DFT results

| formula | symmetry | case | method | remark | V/N [Å^3/atom] |
|---|---|---|---|---|---|
| hexagonal Kr | #194 | - | rVV10 | doubtful: two programs disagree under rVV10 | 42 |
| hexagonal Ni2Ge | #189 | biaxially strained by +1% in the (0001) plane | r2SCAN meta-GGA | - | 12 |
| rhombohedral Cu6Ta7 | #166 | - | ADP (force field) | - | 16 |
| rhombohedral CuAgCo2 | #166 | magnetic configuration: parallel | GGA-PBEsol | - | 12 |